First-principles data

At the r2SCAN-D4/SMD//B3LYP-D4 with no outer waters level, the aqueous conversion of [ZnF2(OH)(H2O)]⁻ (tetrahedral, singlet) to [ZnF2(OH)]⁻ (trigonal planar, singlet) (balanced by liquid water) (remark: not checked against measurements) shows a standard Gibbs energy change at 25 °C of 19.6 kJ/mol.

According to ωB97M-V/SMD//B3LYP-D4 with no outer waters, the aqueous conversion of [RuF6(H2O)] (pentagonal bipyramidal, triplet) to [RuF6] (octahedral, triplet) (equation balanced using liquid H2O) (remark: not checked against measurements) has a standard Gibbs energy change at 25 °C of 20.5 kJ/mol.

At the ωB97M-V/SMD//B3LYP-D4 with no outer waters level, the aqueous conversion of [Ba(C2H6O7P2)(H2O)6] (distorted capped square antiprismatic, singlet, ligand bound by 1 alcohol OH and 2 phosphoryl O, protonated at coordinated alcohol O and phosphoryl O ×2) to [Ba(C2H6O7P2)(H2O)5] (dodecahedral, singlet, ligand bound by 1 alcohol OH and 2 phosphoryl O, protonated at coordinated alcohol O and phosphoryl O ×2) (balanced by liquid water; ligand, in any protonation state: 1-hydroxyethane-1,1-diphosphonate) (remark: not checked against measurements) shows a standard Gibbs energy change at 25 °C of 1.1 kJ/mol.

According to PBE0-D3(BJ)/SMD//B3LYP-D4 with no outer waters, the aqueous conversion of [La(H2PO4)(H2O)8]²⁺ (tricapped trigonal prismatic, singlet, ligand bound by 1 phosphoryl O, protonated at phosphoryl O ×2) to [La(H2PO4)(H2O)8]²⁺ (tricapped trigonal prismatic, singlet, ligand bound by 1 phosphoryl OH, protonated at coordinated phosphoryl O and phosphoryl O) (ligand, in any protonation state: phosphate) (remark: not checked against measurements) has a standard Gibbs energy change at 25 °C of 13.0 kJ/mol.

According to ωB97M-V/SMD//B3LYP-D4 with no outer waters, the aqueous conversion of [Ba(H2PO4)(H2O)8]⁺ (tricapped trigonal prismatic, singlet, ligand bound by 1 phosphoryl O, protonated at phosphoryl O ×2) to [Ba(H2PO4)(H2O)8]⁺ (tricapped trigonal prismatic, singlet, ligand bound by 1 phosphoryl OH, protonated at coordinated phosphoryl O and phosphoryl O) (ligand, in any protonation state: phosphate) (remark: not checked against measurements) has a standard Gibbs energy change at 25 °C of -1.7 kJ/mol.

At the PBE0-D3(BJ)/SMD//B3LYP-D4 with no outer waters level, the aqueous conversion of [In(C6H5N3)(H2O)5]³⁺ (octahedral, singlet, ligand bound by 1 ring N, protonated at ring N) to [In(C6H5N3)(H2O)6]³⁺ (pentagonal bipyramidal, singlet, ligand bound by 1 ring N, protonated at ring N) (balanced by liquid water; ligand, in any protonation state: benzotriazole) (remark: not checked against measurements) shows a standard Gibbs energy change at 25 °C of 21.9 kJ/mol.

According to PBE0-D3(BJ)/SMD//B3LYP-D4 with no outer waters, the aqueous conversion of [CoCl4(H2O)2]⁻ (octahedral, singlet) to [CoCl4(H2O)]⁻ (trigonal bipyramidal, quintet) (equation balanced using liquid H2O) (remark: not checked against measurements; a closed shell was kept, though an open one is lower; a structure keeps a stray imaginary mode) has a standard Gibbs energy change at 25 °C of -42.7 kJ/mol.

According to PBE0-D3(BJ)/SMD//B3LYP-D4 with no outer waters, the aqueous conversion of [Mn(C2O4)(H2O)4] (octahedral, sextet, ligand bound by 2 carboxyl O) to [Mn(C2O4)(H2O)5] (pentagonal bipyramidal, sextet, ligand bound by 2 carboxyl O) (balanced by liquid water; ligand, in any protonation state: oxalate) (remark: not checked against measurements) has a standard Gibbs energy change at 25 °C of 23.5 kJ/mol.

According to r2SCAN-D4/SMD//B3LYP-D4 with no outer waters, the aqueous conversion of [Pt(C6H5N3)(OH)(H2O)2]⁺ (square planar, singlet, ligand bound by 1 ring N, protonated at ring N) to [Pt(C6H4N3)(H2O)3]⁺ (square planar, singlet, ligand bound by 1 ring N) (balanced by liquid water; ligand, in any protonation state: benzotriazole) (remark: not checked against measurements) has a standard Gibbs energy change at 25 °C of 14.2 kJ/mol.

According to LC-ωPBE-D3(BJ)/SMD//B3LYP-D4 with no outer waters, the aqueous conversion of [VO2(C2O4)(H2O)]⁻ (distorted trigonal bipyramidal, singlet, ligand bound by 2 carboxyl O) to [VO2(C2O4)(H2O)2]⁻ (octahedral, singlet, ligand bound by 2 carboxyl O) (balanced by liquid water; ligand, in any protonation state: oxalate) (remark: not checked against measurements) has a standard Gibbs energy change at 25 °C of 23.9 kJ/mol.

At the ωB97M-V/SMD//B3LYP-D4 with no outer waters level, the aqueous conversion of [Co(C4H4O6)(H2O)3] (octahedral, quartet, ligand bound by 1 alcohol OH and 2 carboxyl O, protonated at alcohol O and coordinated alcohol O) to [Co(C4H4O6)(H2O)5] (octahedral, quartet, ligand bound by 1 carboxyl O, protonated at alcohol O ×2) (balanced by liquid water; ligand, in any protonation state: L-tartrate) (remark: not checked against measurements) shows a standard Gibbs energy change at 25 °C of 9.0 kJ/mol.

At the PBE0-D3(BJ)/SMD//B3LYP-D4 with no outer waters level, the aqueous conversion of [Fe(C2H3O2)(H2O)5]⁺ (octahedral, quintet, ligand bound by 1 carboxyl O) to [Fe(C2H3O2)(H2O)4]⁺ (octahedral, quintet, ligand bound by 2 carboxyl O) (balanced by liquid water; ligand, in any protonation state: acetate) (remark: not checked against measurements) shows a standard Gibbs energy change at 25 °C of 0.8 kJ/mol.

According to PBE0-D3(BJ)/SMD//B3LYP-D4 with no outer waters, the aqueous conversion of [Hf(C5H7O2)(OH)(H2O)4]²⁺ (pentagonal bipyramidal, singlet, ligand bound by 2 carbonyl O) to [Hf(C5H7O2)(OH)(H2O)5]²⁺ (dodecahedral, singlet, ligand bound by 2 carbonyl O) (balanced by liquid water; ligand, in any protonation state: acetylacetonate) (remark: not checked against measurements) has a standard Gibbs energy change at 25 °C of 18.6 kJ/mol.

According to ωB97M-V/SMD//B3LYP-D4 with no outer waters, the aqueous conversion of [Ni(NH3)2(OH)(H2O)3]⁺ (octahedral, triplet) to [Ni(NH3)2(OH)(H2O)2]⁺ (square pyramidal, triplet) (equation balanced using liquid H2O) (remark: not checked against measurements) has a standard Gibbs energy change at 25 °C of 5.5 kJ/mol.

According to PBE0-D3(BJ)/SMD//B3LYP-D4 with no outer waters, the aqueous conversion of [Ga(CH3N5)(OH)2(H2O)3]⁺ (octahedral, singlet, ligand bound by 1 ring N, protonated at ring N) to [Ga(CH2N5)(OH)(H2O)4]⁺ (octahedral, singlet, ligand bound by 1 ring N) (balanced by liquid water; ligand, in any protonation state: 5-aminotetrazolate) (remark: not checked against measurements) has a standard Gibbs energy change at 25 °C of 3.2 kJ/mol.

At the LC-ωPBE-D3(BJ)/SMD//B3LYP-D4 with no outer waters level, the aqueous conversion of [CeF3(H2O)3] (distorted octahedral, doublet) to [CeF3(H2O)2] (trigonal bipyramidal, doublet) (balanced by liquid water) (remark: not checked against measurements) shows a standard Gibbs energy change at 25 °C of -5.1 kJ/mol.

At the ωB97M-V/SMD//B3LYP-D4 with 12 explicit outer waters and a learned potential's vibrations level, the aqueous conversion of [WO3(C6H4O2)(H2O)]²⁻ (octahedral, singlet, ligand bound by 2 phenolic O) to [WO3(C6H4O2)]²⁻ (trigonal bipyramidal, singlet, ligand bound by 2 phenolic O) (balanced by liquid water; ligand, in any protonation state: catecholate) (remark: not checked against measurements; unsure by about 10 kJ/mol) shows a standard Gibbs energy change at 25 °C of 7.0 kJ/mol.

According to PBE0-D3(BJ)/SMD//B3LYP-D4 with no outer waters, the aqueous conversion of [Y(HO2)3(H2O)3] (roughly capped square antiprismatic, singlet, ligand bound by 3 O and 3 OH, protonated at coordinated O ×3) to [Y(HO2)3(H2O)3] (dodecahedral, singlet, ligand bound by 3 O and 2 OH, protonated at O and coordinated O ×2) (ligand, in any protonation state: peroxide) (remark: not checked against measurements) has a standard Gibbs energy change at 25 °C of 10.8 kJ/mol.

At the r2SCAN-D4/SMD//B3LYP-D4 with no outer waters level, the aqueous conversion of [Ni(C2H4NO2)2(H2O)2] (octahedral, triplet, ligand bound by 2 amine N and 2 carboxyl O) to [Ni(C2H4NO2)2(H2O)3] (octahedral, triplet, ligand bound by 2 amine N and 1 carboxyl O) (balanced by liquid water; ligand, in any protonation state: glycinate) (remark: not checked against measurements) shows a standard Gibbs energy change at 25 °C of 24.3 kJ/mol.

According to PBE0-D3(BJ)/SMD//B3LYP-D4 with no outer waters, the aqueous conversion of [Sn(C2H6O7P2)(OH)2(H2O)2] (octahedral, singlet, ligand bound by 2 phosphoryl O, protonated at alcohol O and phosphoryl O ×2) to [Sn(C2H7O7P2)(OH)3(H2O)2] (octahedral, singlet, ligand bound by 1 phosphoryl O, protonated at alcohol O and phosphoryl O ×3) (balanced by liquid water; ligand, in any protonation state: 1-hydroxyethane-1,1-diphosphonate) (remark: not checked against measurements) has a standard Gibbs energy change at 25 °C of 27.0 kJ/mol.

According to r2SCAN-D4/SMD//B3LYP-D4 with no outer waters, the aqueous conversion of [CrF2(H2O)3] (square pyramidal, quintet) to [CrF2(H2O)4] (octahedral, quintet) (balanced by liquid water) (remark: not checked against measurements) has a standard Gibbs energy change at 25 °C of 14.0 kJ/mol.

According to PBE0-D3(BJ)/SMD//B3LYP-D4 with no outer waters, the aqueous conversion of [In(C2H3O2)(OH)(H2O)4]⁺ (octahedral, singlet, ligand bound by 1 carboxyl O) to [In(C2H3O2)(OH)(H2O)4]⁺ (pentagonal bipyramidal, singlet, ligand bound by 2 carboxyl O) (ligand, in any protonation state: acetate) (remark: not checked against measurements) has a standard Gibbs energy change at 25 °C of 10.8 kJ/mol.

At the ωB97M-V/SMD//B3LYP-D4 with no outer waters level, the aqueous conversion of [Ga(C3H2O4)(H2O)4]⁺ (octahedral, singlet, ligand bound by 2 carboxyl O) to [Ga(C3H3O4)(OH)(H2O)4]⁺ (octahedral, singlet, ligand bound by 1 carboxyl O, protonated at carboxyl O) (balanced by liquid water; ligand, in any protonation state: malonate) (remark: not checked against measurements) shows a standard Gibbs energy change at 25 °C of 20.0 kJ/mol.

At the ωB97M-V/SMD//B3LYP-D4 with 12 explicit outer waters and a learned potential's vibrations level, the aqueous conversion of [Cu(C4H2O4)(H2O)3] (square pyramidal, doublet, ligand bound by 2 carboxyl O) to [Cu(C4H2O4)(H2O)5] (octahedral, doublet, ligand bound by 1 carboxyl O) (balanced by liquid water; ligand, in any protonation state: maleate) (remark: not checked against measurements; unsure by about 10 kJ/mol) shows a standard Gibbs energy change at 25 °C of 7.0 kJ/mol.